{"compound": "the reaction CHNH* → CH* + NH* on Ni(111)", "method": "rev-vdW-DF2", "C-N bond length in the transition state (breaking bond) [Å]": 1.82, "TS imaginary mode frequency with a frozen slab (absolute value) [cm^-1]": 559, "net QTAIM charge on the adsorbate in the transition state [e]": -0.79, "ΔZPE‡ (forward) [eV]": -0.07}
{"compound": "CH3NCH* dissociation into CH3N* + CH* on the silicon-terminated (210) surface of TiSi (b < c < a setting)", "method": "rev-vdW-DF2", "C-N bond length in the transition state (breaking bond) [Å]": 1.86, "TS imaginary mode frequency with a frozen slab (absolute value) [cm^-1]": 508, "net QTAIM charge on the adsorbate in the transition state [e]": -1.84, "ΔZPE‡ (forward) [eV]": -0.09}
{"compound": "breakdown of CH3NH2 already adsorbed on Al/Rh-terminated RhAl(110) into CH3* and NH2*", "method": "rev-vdW-DF2", "C-N bond length in the transition state (breaking bond) [Å]": 2.12, "TS imaginary mode frequency with a frozen slab (absolute value) [cm^-1]": 516, "net QTAIM charge on the adsorbate in the transition state [e]": -0.51, "ΔZPE‡ (forward) [eV]": -0.22}
{"compound": "CHNH2* → NH2* + CH* on Cu(111)", "method": "rev-vdW-DF2", "C-N bond length in the transition state (breaking bond) [Å]": 2.10, "TS imaginary mode frequency with a frozen slab (absolute value) [cm^-1]": 344, "net QTAIM charge on the adsorbate in the transition state [e]": -0.68, "ΔZPE‡ (forward) [eV]": -0.09}
{"compound": "CHNH dissociation into CH and NH on the Si-terminated (011) surface of MnP-type RhSi (lattice axes b < a < c)", "method": "rev-vdW-DF2", "C-N bond length in the transition state (breaking bond) [Å]": 2.52, "TS imaginary mode frequency with a frozen slab (absolute value) [cm^-1]": 189, "net QTAIM charge on the adsorbate in the transition state [e]": -1.82, "ΔZPE‡ (forward) [eV]": -0.11}
{"compound": "CH2NH2* → CH2* + NH2* on Si-terminated TaSi2(10-12)", "method": "rev-vdW-DF2", "C-N bond length in the transition state (breaking bond) [Å]": 2.08, "TS imaginary mode frequency with a frozen slab (absolute value) [cm^-1]": 385, "net QTAIM charge on the adsorbate in the transition state [e]": -0.87, "ΔZPE‡ (forward) [eV]": -0.14}
{"compound": "breakdown of CH3NC(CH3)NCH2 already adsorbed on Ni/Si-terminated NiSi(111) into CH3CNCH2* and CH3N*", "method": "rev-vdW-DF2", "remark": "the surface itself rearranges", "C-N bond length in the transition state (breaking bond) [Å]": 1.89, "TS imaginary mode frequency with a frozen slab (absolute value) [cm^-1]": 306, "net QTAIM charge on the adsorbate in the transition state [e]": -2.69, "ΔZPE‡ (forward) [eV]": -0.09}
{"compound": "CH3C(C)(CH3)NH2* → CH3C(C)CH3* + NH2* on Ru(0001)", "method": "rev-vdW-DF2", "C-N bond length in the transition state (breaking bond) [Å]": 2.08, "TS imaginary mode frequency with a frozen slab (absolute value) [cm^-1]": 484, "net QTAIM charge on the adsorbate in the transition state [e]": -0.51, "ΔZPE‡ (forward) [eV]": -0.12}